Simulation summary

Compound	Space group	Case	Theory	Remark	Volume [Å³/atom]
rhombohedral PbSnSSe	R3m	-	r2SCAN+SOC	-	27.2
tetragonal Sc₂ZrIn	P4/mmm	(001) biaxial strain, ε = -2%	PET-OMAD-S (machine-learned potential)	doubtful: it relaxed to a cell whose proportions differ from the given one's by over 8%	22.0